Within LDA, CoV<sub>2</sub>Se<sub>4</sub> (cobalt vanadium selenide) in C2/m (uniaxial strain ε = +2% along [100]) is found to have a V/N of 16.0 Å3/atom. InAlSn<sub>2</sub>O<sub>6</sub> (indium aluminum tin oxide) in R3 (+0.5% (0001) biaxial strain) was studied in PBEsol, where its V/N equals 12.4 Å3/atom. intermetallic FeCo<sub>7</sub> in P4/mmm (uniaxial strain ε = -0.5% along [100]) was studied in PBEsol, where its electronic density of states near the Fermi level (within about 0.2 eV) equals 1.111 states/eV per atom, its spin polarization near the Fermi level equals -64.37 %, its maximum spin magnetic moment on a single atom equals 2.533 μ_B, its E<sub>strain</sub> equals 0.150 meV/atom and its uniaxial stress (tension positive) equals -0.791 GPa. Within PBE+D3(BJ), α-LiAlO<sub>2</sub> in R-3m is found to have an orientationally averaged effective hole mass (harmonic average) of 1.834 m_0.